Simulation summary

Crystal & Symmetry & Functional & rms vibrational amplitude of titanium along a single axis at 298 K with the HSE06 hybrid functional [angstrom] & Mean vibration frequency ⟨ω⟩ of titanium atoms at the HSE06 level [cm^-1] \\
\hline
Ti$_3$SnO$_8$ & P2 & harmonic phonons in HSE06 (as a correction to r2SCAN's) & 0.064 & 307 \\